Calculated properties

formula & symmetry & system & functional & remark & result \\
\hline
β-Ga2O3 & C2/m & N on O's site next to Zn on Ga's site, charge +3, spin 1/2, on the Ga site with 4 O at a mean 1.84 Å and the O site with 3 Ga at a mean 1.91 Å, about Cs symmetry, nucleus: O with 1 N at 1.36 Å and 2 Ga at 1.97 to 2.25 Å, 1.36 Å from the atom with the most spin, mean of 2 alike & r2SCAN on HSE06 geometries & - & oxygen-17 quadrupole coupling constant (QCC) -11.5 MHz; ∫(ρ↑ − ρ↓) dV over the atom's Voronoi cell 0.116 electrons \\
dmap elimination, SiI3OCH(CH2N(CH3)2)(CH3)* → dmap* + SiI3*, on Ni/Si-terminated NiSi(010) (b < a < c axis convention) & - & dmap: 1-dimethylamino-2-propoxide & harmonic transition-state theory on rev-vdW-DF2 & this method missed its lab check on barriers; the surface itself rearranges; the path may rise further; it probably has a faster way to split; only an estimate, as no saddle converged & log10 k_f(200 °C) in s⁻¹ 11.0; log10 k_f(300 °C) in s⁻¹ 11.3; log10 k_f(400 °C) in s⁻¹ 11.6 \\
B4 ZnO & - & Pd_{Zn} center, charge +2, spin 1, about C3v symmetry, nucleus: O with 3 Zn at 2.00 to 2.01 Å and 1 Pd at 2.01 Å, 2.01 Å from the atom with the most spin & DD-PBE0 on HSE06 geometries & - & a_iso(¹⁷O) -0.54 MHz; ¹⁷O anisotropic HFCC A_aniso (A∥ = A_iso + 2A_aniso) 1.69 MHz; oxygen-17 quadrupole coupling constant (QCC) -5.13 MHz; ∫(ρ↑ − ρ↓) dV over the atom's Voronoi cell -0.023 electrons \\
Si–Ge bond scission in aqueous SiH2(OH)-GeH3, a molecular model of SiGe, by H2O with the aid of NH3 & - & extra explicit waters: 3, etchant: 1 M, mechanism: associative & ωB97M-V/C-PCM//B3LYP-D4 & this method missed its lab check & relative Gibbs energy of the post-reaction complex (25 °C, separated reactants as zero) -56.2 kJ mol⁻¹ \\
interstitial hydrogen near the interface between Al2O3 and Ge(001) & - & 7.0 Å into the Ge from interface 2, the lower (001) face of Ge against Al2O3, bonded to 2 Ge at charge +1, bonded to 1 Ge at charge -1, Fermi level at the VBM of Ge, against H2 molecules & HSE06 & one site in one model; not checked against measurements & E^f (q = +1) 1.29 eV; E^f (q = 0) 1.85 eV; E^f (q = -1) 1.93 eV \\
Y,H-codoped t-Hf0.5Zr0.5O2 (P42/nmc) with 6.25% Y on the cation sublattice and 3.12% H on the anion sublattice & - & no applied stress, one SQS realization with cell contents Hf15Zr15Y2O62H2 & HSE06 on r2SCAN+rVV10 geometries & not checked against measurements & calculated E_g (counting any defect levels) 5.52 eV \\
RuO2 & P42/mnm & cleavage on the (101) plane, rutile-type structure, cut between atomic planes 0.99 Å apart, with O outermost on both sides & r2SCAN & alternating moments, which are left out, would lower it & unrelaxed E_sep (opening δ = 0.15 Å) 0.241 J m-2; unrelaxed E_sep (opening δ = 0.3 Å) 0.749 J m-2; unrelaxed E_sep (opening δ = 0.37 Å) 1.015 J m-2; unrelaxed E_sep (opening δ = 0.45 Å) 1.318 J m-2; unrelaxed E_sep (opening δ = 0.6 Å) 1.846 J m-2; unrelaxed E_sep (opening δ = 0.8 Å) 2.425 J m-2 \\
CaSi & Cmcm & randomly placed Ca atoms on Si sites, 6.2 per 100 lattice sites, or 12% of the Si sites, atoms at rest, averaged over directions & LDA + Kubo-Greenwood on PBEsol geometries & the host has few or slow carriers, so it may be off severalfold; many defects may have changed form on relaxing & residual electrical resistivity 243 uOhm cm; ρ_res/c (c = defect concentration) 39 μΩ cm per % of sites \\
Al3Os2 & No. 139 & unsupported 0.71-nm-thick nanosheet with (001) faces, made, 5-atomic-layer slab, Al-terminated on both sides, unrelaxed spacing of 1.26 Å to the subsurface Os layer & r2SCAN & not checked against measurements & energy ΔE above the bulk crystalline phase (T = 0 K) 0.408 eV per atom; excess energy per unit nominal surface area at 0 K 1.70 J m-2 \\
a-Si3N4 surface at coverages of 4.3 nm⁻² for NH2 and 4.3 nm⁻² for NH & - & etch step (*N)SiF3 + HCl(g) → *NH + SiClF3(g) (HCl breaking the last Si-N back bond; once the site has reacted with 2 HF), reaction site: Si, initial bonds to F: 1.57, 1.58 and 1.59 Å, to N: 1.68 Å, bond broken: 1.68 Å, cell area: 1.16 nm² & r2SCAN+rVV10 & a proton is already shared or passed in the adsorbed state; one patch of a glass that a learned potential made; one site of one small amorphous model; the reference surface relaxed to a lower form; the surface is metastable, as it has a lower form & ZPE correction to the activation energy from the adsorbed state -0.17 eV; zero-point energy correction to the adsorption energy prior to reaction 0.15 eV \\
Ge-substituted InN (P63mc, In-site dopant fraction 2.78%, dopant density 8.9×10²⁰ cm⁻³) & - & periodic dopants in charge state q = 0, undoped lattice parameters from r2SCAN, w/o SOC & TASK on r2SCAN geometries & not checked against measurements & free electrons per dopant 1 \\
hydroxylated α-Al2O3(0001), with 5.1 terminal OH and 5.1 bridging OH per nm² & - & surface O atom (bonded to H and Al, and to B of the adsorbate; accepting an H bond from O; 0.1 Å below the adsorbate-free surface's top heavy atom; one of 2 alike) beside reacted BCl3 (split into BCl2 (on O) and Cl (on Al)), coverage 0.73 per nm² & PBEsol ΔSCF on r2SCAN+rVV10 geometries & its lab check passed, but had no case like this; other products may be lower & E_B(O 1s) (adsorbate-free surface E_vac = 0, calibrated to one experimental line) 538.89 eV; O 1s BE shift from the substrate signal 2.38 eV \\
clean hexagonal La2O3(0001) & - & surface O atom (bonded to H and 3 La; 0.5 Å above the adsorbate-free surface's top heavy atom) beside reacted HF (split into F (on La) and H (on O)), at a coverage of 0.83/nm² & r2SCAN ΔSCF on r2SCAN+rVV10 geometries & its lab check passed, but had no case like this; the substrate's O line converged slowly; other products may be lower & ΔBE_initial(O 1s) vs. substrate peak 1.32 eV \\
individual P atom on an uncovered ZrN(100) substrate & - & - & r2SCAN+rVV10 & the program warned about an electronic state & minimum adatom–Zr distance at the TS of the lowest-barrier hop 2.61 angstrom; elevation above the unadsorbed surface's outermost atom at the activated state of the easiest hop 2.15 angstrom; Bader charge at the saddle point for the most favorable hop -1.03 e; magnitude of the adatom's Hirshfeld magnetic moment (spin only) at the easiest hop's transition state 0.62 μ_B \\
α-cristobalite SiO2(101) surface with 4.9 single silanol groups per nm² & - & band of the O-H stretch of weakly hydrogen-bonded OH bonded to Si (the lower in wavenumber of 2 such; one mode per cell) at the reacting site before the step O-H* + Ru(EtCp)(dmpd) → O-Ru(EtCp)* + Hdmpd (dmpd = 2,4-dimethylpentadienyl), A_cell = 1.6 nm² & PBEsol & such values missed their lab check in r2SCAN+rVV10 & harmonic frequency 3493 cm⁻¹ \\
wurtzite AlN & P63mc & Se on N's site, net spin 0 μB at charge +1 and 1 μB at charge 0 & HISS & this method missed its lab check & (+/0) donor level above the valence band 5.78 eV; (+/0) donor level below the conduction band 0.83 eV \\